Task: estimate the WC result for a slab cut parallel to the (110) plane of CrAl (thickness ≈ 11 Å, In substituted for the outermost Al) (remark: doubtful).
Answer: work function 4.39 eV

Q: What does r²SCAN+SOC give for the (100) face of Y₂PdGe₂ (P4/mbm) (d_slab = 6.8 Å)?
A: The work function is 3.46 eV.

Task: estimate the hybrid DFT (HSE06) result for a slab cut parallel to the (010) plane of RuCuO₄ (film thickness ca. 9 Å, Miller indices {100} referred to the underlying tetragonal lattice).
Answer: work function 6.79 eV

Task: estimate the hybrid DFT (HSE06) result for a (110) film of PdNiCu4 (about 9 Å thick, with Au for the outermost Cu).
Answer: work function 5.14 eV

Q: What does DFT (r2SCAN) give for a slab cut parallel to the (101) plane of Fe₆Co₂N (thickness ≈ 8 Å, indices referred to the ordered cell, Ni substituted for the outermost Co)?
A: The work function is 4.73 eV.

Task: estimate the r²SCAN+SOC result for the (001) surface of Nb5Ru6Pd (Immm) (6.4 Å film).
Answer: work function 4.71 eV

Task: estimate the DFT (PBEsol) result for the (110) face of Fr₃Bi (Fm3̄m) (d_slab = 13.3 Å).
Answer: work function 2.14 eV

Q: What does hybrid DFT (HSE06) give for the (010) face of Au₆Ag₂Ge (Cmmm) (d_slab = 14.1 Å)?
A: The work function is 4.86 eV.